DFT results

formula	system	theory	remark	segregation energy from its most stable site in bulk Mo (negative if bound) (most stable site) [eV]
H at the Σ5 (310)[001] symmetric tilt grain boundary in bcc Mo	1.27 solute atoms/nm²	RPBE	the same calculation in r2SCAN missed its lab check	-0.74